With r²SCAN, we obtain for a (001)-oriented Au2I4RbTl surface (I222, no. 23) (4.3 Å thick) an ionization potential of 6.17 eV.
With HSE, we obtain for Cd2HgS4Zn (P1, no. 1) a calculated largest energy gap near the Fermi level of 1.697 eV and a calculated energy gap between occupied and unoccupied states of 1.697 eV.
Calculations on neutral rhodium on the tin site (Rh_Sn) (7-fold site) in Rh3Sn7 (Im-3m, no. 229) (simulation box of 40 atoms) with r²SCAN+D3(BJ)-ATM yield a density of states within about 0.4 eV of the Fermi energy of 0.356 states/eV per atom.
With LDA, we obtain for a substitutional phosphorus impurity at the sulfur site (P_S) in MoSTe (P6_3mc, no. 186) (1 in every 8 substituted) (remark: doubtful: it includes the strain energy of another functional's geometry) a substitution energy E_sub of 1.47 eV.
Calculations on Y4GaN3 (P63/mmc) with GGA-PBEsol yield a density of states within about 0.4 eV of the Fermi energy of 0.318 states/eV per atom.
Calculations on a (110)-oriented Ca3Ga4Si2 surface (C2/m, no. 12) (7.8 Å thick) with GGA-PBEsol yield a surface energy of 1.12 J/m^2.
Calculations on TiTa2Fe3 (P4/mmm) with OFR2 yield a density of states within about 0.4 eV of the Fermi energy of 0.701 states/eV per atom, a spin polarization near the Fermi level of 61.58 % and a maximum spin magnetic moment on a single atom of 1.190 Bohr magnetons.
With r²SCAN, we obtain for a neutral titanium vacancy (V_Ti) (10-fold site) in Cu2PdTi2 (P4/nmm, no. 129) (simulation box of 40 atoms) a density of states within about 0.4 eV of the Fermi energy of 0.562 states/eV per atom.
With EV93, we obtain for a (11-20)-oriented Mo2N4TiV surface (P3m1, no. 156) (7.0 Å thick) a density of states within about 0.2 eV of the Fermi energy of 0.511 states/eV per atom.
With r²SCAN, we obtain for a substitutional molybdenum impurity at the yttrium site (Mo_Y) (site 2 of 2) in Si3Y (I4/mmm, no. 139) (x_Mo = 6.25%) (remark: doubtful: the result may have an error that comes from the set-up or the analysis) a mean dopant–neighbour distance over the 12 closest atoms of 3.003 Å.
Calculations on InIr2Zr (I4/mmm, no. 139) with GGA-PBEsol yield a lowest optical-branch frequency at the BZ center (negative for an imaginary mode) of 127.5 cm-1.
Calculations on a neutral W vacancy (next to 6 Ta and 2 W) in Ta3W5 (Im-3m) (32-atom cell, W-rich) with GGA-PBEsol yield an E_form of 3.78 eV.
Calculations on AuNiSn2 (Pmmn, no. 59) with LDA yield a calculated energy gap of 0.00 eV.
With MACE-MPA-0 (machine-learned potential), we obtain for Ag2BiLiRb3Sb (Pm, no. 6) (remark: doubtful: it relaxed to a cell whose proportions differ from the given one's by over 8%) an average volume per atom of 36.5 Å³ per atom.
Calculations on the (010) surface of Ba2GeO2Te2 (P21/m) (12.8 Å film) with GGA-PBEsol yield an ionization potential of 5.04 eV.
With GGA-PBEsol, we obtain for BeS4Zn3 (P-43m, no. 215) a hole effective mass m_h* harmonically averaged over directions of 0.453 mₑ, a G_H of 40.21 GPa, a VRH Young's modulus of 103.9 GPa, an elastic modulus C11 of 117.4 GPa, an elastic modulus C12 of 65.86 GPa and an elastic modulus C44 of 54.19 GPa.
Calculations on the (11-20) surface of LaNiO3 (R-3c) (10.8 Å film) with GGA-PBEsol yield a surface energy of 1.20 J/m^2.
Calculations on a substitutional nickel impurity at the iron site (Ni_Fe) in Fe3Te8 (R-3, no. 148) (1 in every 9 substituted) with r²SCAN yield a density of states within about 0.4 eV of the Fermi energy of 0.416 states/eV per atom, a net spin magnetisation per cell of 11.96 Bohr magnetons and a maximum spin magnetic moment on a single atom of 1.903 Bohr magnetons.
Calculations on BHf4N4Zr (I4/m, no. 87) with AM05 (remark: doubtful: it includes the strain energy of another functional's geometry) yield an excess enthalpy over a mechanical mixture of I4/m Hf5BN4 and I4/m Zr5BN4 of 1.587 meV/atom.
Calculations on a 2D form of ClI2Sc (C2/m, no. 12) (layer number N = 1) with rVV10 yield a formation energy per atom of -1.80 eV atom⁻¹.
With r²SCAN+D3(BJ), we obtain for Bi2SeSCl2 (Pmc21) (remark: doubtful: the cell and its end members may not have kept one structure) an excess enthalpy over a mechanical mixture of Pnma BiSCl and Pnma BiSeCl of 6.091 meV/atom.
Calculations on Sr2Ag2TeSBr2 (Imma) with PET-OMAD-S (machine-learned potential) yield an average volume per atom of 25.4 Å³ per atom.
Calculations on the (010) surface of Pb5S2SeTe2 (Imm2) (9.3 Å film) with LDA yield an electron affinity of 4.06 eV.
With OFR2, we obtain for a neutral vanadium vacancy (Vac_V) in scheelite-type yttrium orthovanadate (I4_1/a, no. 88) (24-atom supercell, referenced to the pure elements) (remark: doubtful: it includes the strain energy of another functional's geometry) an E_form of 15.59 eV.
With MACE-MPA-0+D3(BJ) (machine-learned potential), we obtain for Cd3LiO4Rb (Cm, no. 8) a formation energy per atom of -1.38 eV atom⁻¹.
Calculations on the (100) surface of RhAg8 (I4/mmm) (8.5 Å film) with GGA-PBEsol (remark: doubtful) yield a vacuum work function of 4.31 eV.
Calculations on a (10-10)-oriented AuSiY surface (P-62m, no. 189) (6.0 Å thick) with HSE12 (remark: doubtful: it includes the strain energy of another functional's geometry) yield a surface energy of 1.68 J/m^2.
Calculations on InAl2NAs2 (P3m1) with PET-OMat-S (machine-learned potential) yield a formation energy per atom of -0.33 eV atom⁻¹.
Calculations on a slab model of the (11-20) surface of CIrV2 (ca. 7 Å thick, in the ordered crystal's own setting, outermost Ir sites occupied by Co) with PBEsol+DMFT yield a largest persistent d-electron local moment in the paramagnet of 0.514 Bohr magnetons, a highest instantaneous on-site magnetic moment of the d electrons of 1.886 Bohr magnetons and a quasiparticle mass renormalization of 1.374.
With HSEsol, we obtain for the (110) surface of InCu3O2 (Cmce) (6.9 Å film) (remark: doubtful: it includes the strain energy of another functional's geometry) a surface energy of 0.60 J/m^2.
Calculations on the (010) surface of Nb2WTiO8 (Cmmm) (6.9 Å film) with r²SCAN+rVV10 yield a surface energy of 1.29 J/m^2.
With HISS, we obtain for CN4NbTi4 (I4/mmm, no. 139) a density of states within about 0.2 eV of the Fermi energy of 0.315 states/eV per atom.